Formula	System	Functional	Remark	Vertical level above valence band of monolayer WSe2 (charge +1 to 0) [eV]	Relaxation energy after the vertical transition (charge +1 to 0) [eV]	Vertical level above valence band of monolayer WSe2 (charge 0 to +1) [eV]	Relaxation energy after the vertical transition (charge 0 to +1) [eV]	Mass-weighted displacement ΔQ between the charge states (+1/0) [amu^½ Å]
a W vacancy near the interface of h-BN on monolayer WSe2	3.2 Å into the monolayer WSe2 from interface 2, at a site bonded to 6 Se	HSE06+D3(BJ)	one site in one model; one charge is only metastable; includes a wider rearrangement of the stack; not converged with the cell's size; this method missed its lab check	0.09	0.10	-0.25	0.24	3.9